{"formula": "(11-20)-oriented InAlPSb surface", "sg": "P3m1", "case": "8.5 Å film", "xc": "PET-OMat-S (machine-learned potential)", "γ_surf [J/m2]": 0.2}
{"formula": "(11-20)-oriented dimolybdenum nitride surface", "sg": "R-3m", "case": "4.4 Å film", "expt.": "Mo2N (phase not stated): work function = 5.33 eV", "xc": "DFT-LDA", "E_vac − EF [eV]": 4.3}